Calculated properties

compound & space group & system & theory & result \\
\hline
cubic HfVW$_2$ & F$\bar{4}$3m, No. 216 & on the lattice of NbVW2 & HSE06 & DOS within ~0.2 eV of E$_F$ 0.948 states/eV per atom; Fermi-surface average of v$_F$ 5.924 10⁵ m/s \\
cubic Ag$_7$Si & Fm$\bar{3}$m, No. 225 & - & TM & DOS within ~0.2 eV of E$_F$ 0.243 states/eV per atom \\
tetragonal GaPd$_5$Y & P4/mmm, No. 123 & - & HSE06 & DOS within ~0.2 eV of E$_F$ 0.245 states/eV per atom \\
monoclinic As$_2$Te$_5$ & C2/m, No. 12 & - & r²SCAN+D3(BJ) & DOS within ~0.2 eV of E$_F$ 0.081 states/eV per atom \\
RuRh2Pt & I-4m2 & +1.5% uniaxial strain along [001] & rev-vdW-DF2 & DOS within ~0.2 eV of E$_F$ 1.231 states/eV per atom; Fermi-surface average of v$_F$ 4.388 10⁵ m/s; E$_{strain}$ 3.135 meV/atom; uniaxial normal stress (compression negative) 4.770 GPa \\
trigonal Co$_2$CuNb$_3$ & P$\bar{3}$m1, No. 164 & +1% uniaxial strain along [11-20] & r²SCAN & DOS within ~0.2 eV of E$_F$ 0.821 states/eV per atom; E$_{strain}$ 0.920 meV/atom; uniaxial normal stress (compression negative) 1.992 GPa \\
tetragonal AgMgSr$_2$ & P4/mmm, No. 123 & on the lattice of Sr2AgZn & PBEsol & DOS within ~0.2 eV of E$_F$ 0.908 states/eV per atom; orientationally averaged unscreened plasma frequency 5.022 eV; ω$_p$ (basal plane) 5.073 eV; unscreened plasma frequency along c 4.919 eV; product of resistivity and electron mean free path, averaged over directions 11.51 10⁻¹⁶ Ω m²; ρλ figure of merit for basal-plane transport 11.30 10⁻¹⁶ Ω m² \\
orthorhombic NbNi$_2$ & Cmcm, No. 63 & - & MN12-SX & DOS within ~0.2 eV of E$_F$ 0.347 states/eV per atom \\